Si4Ge3C (space group P-43m) by DFT-PBE => density of states within about 0.4 eV of the Fermi energy 0.101 states/eV per atom
beta-brass (CuZn), point defect Li_{Zn}, 6.25% Li doping by DFT-r2SCAN => density of states within about 0.4 eV of the Fermi energy 0.249 states/eV per atom
orthorhombic HfZrAl (space group Ima2), point defect W_{Zr}, 25% W doping by DFT (LDA) => density of states within about 0.4 eV of the Fermi energy 0.774 states/eV per atom
orthorhombic Sn3Ge5 (space group Amm2) by LAK => density of states within about 0.4 eV of the Fermi energy 0.070 states/eV per atom
hexagonal MgAu2Al (space group P63/mmc), point defect Zn_{Al}, substitution level 1/8 by DFT-r2SCAN => density of states within about 0.4 eV of the Fermi energy 0.212 states/eV per atom
Zr2Ge2PCl (space group P4mm) by DFT-PBE (remark: doubtful) => density of states within about 0.4 eV of the Fermi energy 0.230 states/eV per atom
orthorhombic InNa3O2 (space group Pmmm), point defect Cd_{In}, substitution level 1/4 by DFT (LDA) => density of states within about 0.4 eV of the Fermi energy 0.211 states/eV per atom
hexagonal Ge3C (space group P63mc), neutral point defect Ge_{C}, supercell of 32 atoms by DFT-r2SCAN => density of states within about 0.4 eV of the Fermi energy 0.120 states/eV per atom
orthorhombic tungsten disilicide (space group Immm), -0.5% biaxial strain in the (100) plane by DFT-r2SCAN => density of states within about 0.4 eV of the Fermi energy 0.095 states/eV per atom
monoclinic Pd2GeSi (space group P21/m), point defect Zn_{Si}, 12.5% Zn doping by DFT-PBE => density of states within about 0.4 eV of the Fermi energy 0.254 states/eV per atom
rhombohedral RuCuAl4 (space group R-3m), neutral point defect V_{Ru}, supercell of 24 atoms by DFT-PBEsol => density of states within about 0.4 eV of the Fermi energy 0.383 states/eV per atom
Mo (space group Im-3m), Ta substituting for Mo, 1 in 32 by DFT-PBE => density of states within about 0.4 eV of the Fermi energy 0.624 states/eV per atom
hexagonal WVS4 (space group P-6m2), point defect Ta_{W}, substitution level 1/4 by DFT-r2SCAN => density of states within about 0.4 eV of the Fermi energy 0.266 states/eV per atom, spin polarization near the Fermi level -24.80 %, net μ_spin per cell 3.883 μ_B, highest spin magnetic moment among all atomic sites 0.893 μ_B
trigonal Ti2SSe2Te (space group P-3m1), point defect P_{Se} (site 1 of 2), 25% P doping by DFT-r2SCAN (remark: doubtful) => density of states within about 0.4 eV of the Fermi energy 0.529 states/eV per atom
trigonal NbW2Mo2C5 (space group P3m1), point defect Ti_{W} (site 2 of 2), substitution level 1/8 by r²SCAN+rVV10 => density of states within about 0.4 eV of the Fermi energy 0.365 states/eV per atom
hexagonal manganese diboride (space group P6/mmm) by DFT-PBE => density of states within about 0.4 eV of the Fermi energy 0.256 states/eV per atom, highest spin magnetic moment among all atomic sites 2.245 μ_B [experimental value: ordered moment 2.6 μB (for Mn, 77 K)]
rhombohedral Au5CuSn6 (space group R-3), point defect Zn_{Au} (site 2 of 3), 20% Zn doping by DFT-PBE => density of states within about 0.4 eV of the Fermi energy 0.385 states/eV per atom
orthorhombic SbTe2I (space group Pmma) by r²SCAN+D3(BJ) (remark: doubtful) => density of states within about 0.4 eV of the Fermi energy 0.295 states/eV per atom
orthorhombic pentatantalum trisilicide (space group Fmmm) by DFT-r2SCAN => density of states within about 0.4 eV of the Fermi energy 0.344 states/eV per atom
rhombohedral Hf4WC5 (space group R-3m), neutral point defect V_{Hf} (site 1 of 2), supercell of 30 atoms by DFT-PBE => density of states within about 0.4 eV of the Fermi energy 0.279 states/eV per atom
tetragonal SnSiTe (space group P4/nmm), point defect Br_{Te}, substitution level 1/8 by r²SCAN+rVV10+SOC => density of states within about 0.4 eV of the Fermi energy 0.360 states/eV per atom
monoclinic Pt4GeSi (space group C2/m), point defect Ga_{Si}, substitution level 1/4 by revPBE => density of states within about 0.4 eV of the Fermi energy 0.291 states/eV per atom
hexagonal NbMoS4 (space group P-6m2), point defect Ta_{Nb}, substitution level 1/4 by PBE+D3(BJ) => density of states within about 0.4 eV of the Fermi energy 0.351 states/eV per atom
TaSn2S5Te, two-dimensional structure by DFT-PBEsol => density of states within about 0.4 eV of the Fermi energy 0.233 states/eV per atom
eta-Hf3N2 (space group R-3m), W substituting for Hf (3-fold site), 1 in 21 by optB88-vdW => density of states within about 0.4 eV of the Fermi energy 0.341 states/eV per atom
MgZn2-type W2Ni3Si, point defect Nb_{W}, 8.33% Nb doping by DFT-PBE => density of states within about 0.4 eV of the Fermi energy 0.976 states/eV per atom
TiSi (space group Cmmm), neutral Si-on-Ti antisite, 32-atom cell by DFT-PBEsol => density of states within about 0.4 eV of the Fermi energy 0.602 states/eV per atom
Ga2Al2PNSb2 (space group P2) by optB86b-vdW => density of states within about 0.4 eV of the Fermi energy 0.243 states/eV per atom
Ta2Nb2AsP3 (space group Pmm2), Si substituting for P (next to 6 Nb), 16.7% Si by LAK (remark: doubtful) => density of states within about 0.4 eV of the Fermi energy 0.286 states/eV per atom
hexagonal TiW2CN2 (space group P-6m2), point defect Mo_{W}, substitution level 1/8 by rev-vdW-DF2 => density of states within about 0.4 eV of the Fermi energy 0.252 states/eV per atom
tetragonal gallium antimonide (space group I-4m2) by DFT-r2SCAN => density of states within about 0.4 eV of the Fermi energy 0.363 states/eV per atom
monoclinic BiSb3Te6 (space group Cm) by DFT-PBE => density of states within about 0.4 eV of the Fermi energy 0.099 states/eV per atom